formula & case & method & remark & result \\
\hline
OH-terminated α-cristobalite SiO$_2$(101) with 4.9 single Si-OH groups per nm² & band of the O-H stretch of weakly hydrogen-bonded OH bonded to Si (the higher in wavenumber of 2 such; one mode per cell) at the reacting site before the step In-O-H* + HfCl4 → In-O-HfCl3* + HCl (earlier: InMe3 binds at O-H and loses Me as CH4, then H2O replaces the grafted group's Me with OH, releasing CH4 (twice)), simulation cell of 1.6 nm² & PBEsol & - & average length of the stretching bonds 0.979 Å \\
unsupported (112) nanosheet comprising 8 cationic layers of t-ZrO$_2$ (P42/nmc) & H$_2$O adsorbed on both surfaces at 4 per 37 Å² each, indexed to lattice parameters 3.6, 3.6 and 5.2 Å & PBEsol on r2SCAN+rVV10 geometries & the same calculation in r2SCAN+rVV10 missed its lab check; the bare film is only metastable; it may have no barrier to the lower form; only metastable & reaction energy per H$_2$O taken up by the bare film (negative if exothermic) -1.275 eV \\
amorphous In-Ga-O with In:Ga = 1:1 & O atom (bonded to 2 In and 1 Ga at 1.80 to 2.18 Å), quenched, defect-free, sample ID 6 & r2SCAN with semicore states & such values missed their lab check; a learned potential made the glass & ¹⁷O quadrupolar coupling constant C_Q 5.40 MHz \\
F-terminated Si(100)-(2×1) (one F per dimer atom) & one impact of a neutral 50 eV Ar atom, normal incidence, aimed 0.1 Å from the highest Si atom, on a line passing 0.59 Å from an F 1.5 Å above the top and 0.10 Å from an Si at the top, slab at 0 K & r2SCAN molecular dynamics & not checked against measurements; one trajectory, not a mean & count of broken slab bonds among the remaining atoms after relaxation 1; count of newly formed bonds among the remaining slab atoms after relaxation 1 \\